DFT results

[r2SCAN] TbMoSi (space group P4/nmm) (remark: 4f moments left out; the magnetic order is undecided): maximum local magnetic moment = 0.13 Bohr magnetons, magnetic polarization J = 0.08 T, absolute DOS spin polarization at E_F = 44 %
[r2SCAN+rVV10] NbMo3O11 (space group P21/m) (remark: the magnetic order is undecided): maximum local magnetic moment = 0.28 Bohr magnetons, magnetic polarization J = 0.04 T, absolute DOS spin polarization at E_F = 73 %, E(lowest non-FM order) − E(FM) = -4 meV per magnetic atom